{"formula": "V₂NiRh", "sg": "#63", "xc": "RPA@r²SCAN", "energy of mixing from VRh and VNi in the Cmmm structure [meV/atom]": 0.927}
{"formula": "Y₂Co₂Ga", "sg": "#12", "case": "lead substitutional on gallium, 1 in 6", "xc": "r2SCAN", "remark": "doubtful", "net spin moment of the cell [μB]": 10.91}
{"formula": "SrLaPd₂As₂", "sg": "#164", "case": "sodium substitutional on strontium, 1 in 4", "xc": "r2SCAN", "remark": "doubtful", "density of states within about 0.4 eV of the Fermi level [states/eV per atom]": 0.325}
{"formula": "PtNiCu6", "sg": "C2/m", "case": "(010) surface, 7.3 Å film", "xc": "HSE06", "computed band gap [eV]": 0.00}
{"formula": "monoclinic wolframite scandium orthoniobate", "case": "vanadium substitutional on scandium, 1 in 4", "xc": "r2SCAN", "net spin moment of the cell [μB]": 2, "largest spin moment on one atom [μB]": 1.613}
{"formula": "TiN₃Cl₃", "sg": "#2", "case": "tellurium substitutional on chlorine (site 2 of 3), 1 in 12", "xc": "rVV10", "substitution energy [eV]": 3.05}
{"formula": "Ta₂NbRu₄Co₅", "sg": "#6", "xc": "HSE06", "density of states within about 0.4 eV of the Fermi level [states/eV per atom]": 0.598}
{"formula": "VIr₂Zn", "sg": "#123", "case": "gallium substitutional on zinc, 1 in 8", "xc": "rev-vdW-DF2", "density of states within about 0.4 eV of the Fermi level [states/eV per atom]": 0.724}